Computed values

r²SCAN+rVV10 run on monoclinic Y3CoBi (P21/m) finished: 6p orbital population per Bi atom (occupied states) = 3.8, Bi 6p-band center vs. EF (occupied states) = -3.08 eV
r²SCAN+rVV10 run on monoclinic C17H19Co (P21) finished: 3d orbital population per Co atom (occupied states) = 7.7, centroid of the occupied Co 3d PDOS (E_VBM = 0) = -0.97 eV, 2p orbital population per C atom (occupied states) = 3.1, centroid of the occupied C 2p PDOS (E_VBM = 0) = -5.88 eV, 1s orbital population per H atom (occupied states) = 0.7, centroid of the occupied H 1s PDOS (E_VBM = 0) = -6.22 eV